Computed values

[hybrid DFT (HSE06)] Ca on Ga's site with added H near the interface of Al2O3 on GaN(0001), Ga-face GaN(0001)/Al2O3, interface no. 1, 3.3 Å on the GaN side (remark: one site in one model; its depth differs with its charge; not checked against measurements): Eb (positive = bound) vs. H_i at 5.1 Å depth in GaN, EF = (EV + EC)/2 of GaN = 1.67 eV, binding energy (positive if bound) relative to interstitial H 5.1 Å into the GaN, Fermi level at the CBM of GaN = 0.98 eV